First-principles data

When the reaction Ru(cod)(CO)3(g) + 2 chd(g) → Ru(s) + 10/3 C6H6(g) + 3 CO(g) + 4 H2(g) (chd: 1,3-cyclohexadiene, cod: 1,5-cyclooctadiene) is calculated with RPBE//rev-vdW-DF2 (remark: this method missed its lab check, putting depositions too far uphill), the reaction energy from total electronic energies is 1.52 eV, the reaction Gibbs energy at 200 °C with all gaseous species at partial pressures of 1 bar is -4.20 eV, the reaction Gibbs energy at 300 °C with all gaseous species at partial pressures of 1 bar is -5.17 eV and the reaction Gibbs energy at 400 °C with all gaseous species at partial pressures of 1 bar is -6.15 eV.
When the reaction MoF5(g) + 5/4 N2H4(g) → Mo(s) + 5/4 N2(g) + 5 HF(g) is calculated with rev-vdW-DF2 (remark: this method missed its lab check, putting depositions too far uphill), the reaction energy from total electronic energies is 0.36 eV, the reaction Gibbs energy at 200 °C with all gaseous species at partial pressures of 1 bar is -2.36 eV, the reaction Gibbs energy at 300 °C with all gaseous species at partial pressures of 1 bar is -2.87 eV and the reaction Gibbs energy at 400 °C with all gaseous species at partial pressures of 1 bar is -3.38 eV.